Computed values

subsurface interstitial Cl under the Al/Co-terminated CoAl(110) surface (1.5 Cl atoms/nm², most stable site 2.15 to 4.3 Å deep) was studied in r2SCAN+rVV10 on rescaled rev-vdW-DF2 geometries (remark: the same calculation in rev-vdW-DF2 missed its lab check on pure metals; the slab may have a lower magnetic state; magnetic, but relaxed without spin), where its absorption energy (Cl taken from gaseous HCl minus ½ H2, negative if exothermic) equals 7.74 eV and its energy relative to Cl on the surface equals 9.36 eV.
Within BEEF-vdW on rescaled rev-vdW-DF2 geometries, interstitial hydrogen just below the silicon-terminated (021) surface of ZrSi2 (c < a < b setting, H coverage 1.6 nm⁻², lowest-energy site at depth ≤ 2.58 Å) (remark: the same calculation in rev-vdW-DF2 missed its lab check on pure metals) is found to have an absorption energy (H taken from gaseous ½ H2, negative if exothermic) of 0.54 eV and an energy relative to H on the surface of 0.94 eV.
Within RPBE on rescaled rev-vdW-DF2 geometries, Cl at a subsurface interstitial site of the Al/Ru-terminated RuAl(110) surface (most stable subsurface site at depths of 2.15 to 4.3 Å, 1.3 Cl per nm²) (remark: the same calculation in rev-vdW-DF2 missed its lab check on pure metals; metastable, as a structure with a displaced host atom lies lower) is found to have an absorption energy (Cl taken from gaseous HCl minus ½ H2, negative if exothermic) of 5.31 eV and an energy relative to Cl on the surface of 6.28 eV.
Within RPBE on rescaled rev-vdW-DF2 geometries, subsurface interstitial P under the Si-terminated IrSi(011) surface (axes b < a < c, 1.3 P atoms/nm², most stable site 2.15 to 4.3 Å deep) (remark: the same calculation in rev-vdW-DF2 missed its lab check on pure metals; a whole plane shifted sideways, so it may depend on the slab's size) is found to have an absorption energy (P taken from gaseous PH3 minus 3/2 H2, negative if exothermic) of 2.19 eV and an energy relative to P on the surface of 2.66 eV.
subsurface interstitial F under the W(100) surface (1.2 F atoms/nm², most stable site 2.15 to 4.3 Å deep) was studied in r2SCAN+rVV10 on rescaled rev-vdW-DF2 geometries (remark: the same calculation in rev-vdW-DF2 missed its lab check on pure metals), where its absorption energy (F taken from gaseous HF minus ½ H2, negative if exothermic) equals 5.55 eV and its energy relative to F on the surface equals 7.45 eV.
Within rev-vdW-DF2, subsurface interstitial H under the Al-terminated θ-CuAl2(001) surface (1.4 H atoms/nm², most stable site up to 2.15 Å deep) (remark: this method missed its lab check on pure metals) is found to have an absorption energy (H taken from gaseous ½ H2, negative if exothermic) of 0.41 eV and an energy relative to H on the surface of 0.46 eV.
P at a subsurface interstitial site of the Co/Si-terminated CoSi2(110) surface (areal phosphorus concentration 1.2 nm⁻², lowest-energy configuration with the atom in the first 2.15 Å below the surface) was studied in RPBE on rescaled rev-vdW-DF2 geometries (remark: the same calculation in rev-vdW-DF2 missed its lab check on pure metals), where its absorption energy (P taken from gaseous PH3 minus 3/2 H2, negative if exothermic) equals 2.61 eV and its energy relative to P on the surface equals 3.29 eV.
Within RPBE on rescaled rev-vdW-DF2 geometries, Si-terminated C49-TiSi2(021) with subsurface interstitial H (axes a < c < b, 1.2 H atoms/nm², most stable site up to 2.37 Å deep) (remark: the same calculation in rev-vdW-DF2 missed its lab check on pure metals; the real surface would probably be partly covered by its own adatoms) is found to have an absorption energy (H taken from gaseous ½ H2, negative if exothermic) of 0.69 eV and an energy relative to H on the surface of 0.93 eV.
Within r2SCAN+rVV10 on rescaled rev-vdW-DF2 geometries, subsurface S_i in Ti(0001) (most stable subsurface site at depths of 2.15 to 4.3 Å, 1.9 S per nm²) (remark: the same calculation in rev-vdW-DF2 missed its lab check on pure metals; magnetic, but relaxed without spin) is found to have an absorption energy (S taken from gaseous H2S minus H2, negative if exothermic) of -2.49 eV and an energy relative to S on the surface of 1.24 eV.
Within rev-vdW-DF2, interstitial nitrogen just below the aluminum-terminated (110) surface of Al3Ti (most stable subsurface site at depths of 2.15 to 5 Å, 1.4 N per nm²) (remark: this method missed its lab check on pure metals) is found to have an absorption energy (N taken from gaseous NH3 minus 3/2 H2, negative if exothermic) of -0.26 eV and an energy relative to N on the surface of 0.28 eV.
interstitial fluorine just below the aluminum-terminated (100) surface of NiAl (most stable subsurface site at depths of 2.15 to 4.3 Å, 1.5 F per nm²) was studied in r2SCAN+rVV10 on rescaled rev-vdW-DF2 geometries (remark: the same calculation in rev-vdW-DF2 missed its lab check on pure metals; the clean slab may be magnetic), where its absorption energy (F taken from gaseous HF minus ½ H2, negative if exothermic) equals 2.88 eV.
subsurface H_i in Ru(0001) (most stable subsurface site at depths of 2.15 to 4.3 Å, 1.7 H per nm²) was studied in r2SCAN+rVV10 on rescaled rev-vdW-DF2 geometries, where its absorption energy (H taken from gaseous ½ H2, negative if exothermic) equals 0.34 eV.
Within BEEF-vdW on rescaled rev-vdW-DF2 geometries, subsurface P_i in Rh(111) (most stable subsurface site at depths of 2.15 to 4.3 Å, 1.8 P per nm²) (remark: the same calculation in rev-vdW-DF2 missed its lab check on pure metals) is found to have an absorption energy (P taken from gaseous PH3 minus 3/2 H2, negative if exothermic) of 0.47 eV and an energy relative to P on the surface of 2.52 eV.
interstitial sulfur just below the silicon-terminated (10-12) surface of TaSi2 (areal sulfur concentration 1.0 nm⁻², lowest-energy configuration with the atom in the first 2.15 Å below the surface) was studied in RPBE on rescaled rev-vdW-DF2 geometries (remark: the same calculation in rev-vdW-DF2 missed its lab check on pure metals; a host atom moved far off its site; metastable, as a structure with a displaced host atom lies over 1 eV lower), where its absorption energy (S taken from gaseous H2S minus H2, negative if exothermic) equals 3.74 eV and its energy relative to S on the surface equals 5.44 eV.
O in a subsurface interstitial site below the Ni-terminated (100) face of Ni2Si in the δ phase (lattice setting b < a < c, 1.9 × 10¹⁴ O atoms/cm², most stable site at depth ≤ 2.15 Å) was studied in r2SCAN+rVV10 on rescaled rev-vdW-DF2 geometries (remark: the same calculation in rev-vdW-DF2 missed its lab check on pure metals; the clean slab may be magnetic; a whole plane shifted sideways, so it may depend on the slab's size), where its absorption energy (O taken from gaseous H2O minus H2, negative if exothermic) equals 2.15 eV.